First-principles data

| Formula | Space group | Method | Calculated energy gap [eV] |
|---|---|---|---|
| Co3Ni4 | I4/mmm, no. 139 | DFT-r2SCAN | 0.00 |